compound; space group; case; method; calculated electronic band gap [eV]
Al4PSbAs2; I-4; +2.4% biaxial strain in the (110) plane; HSE06; 1.57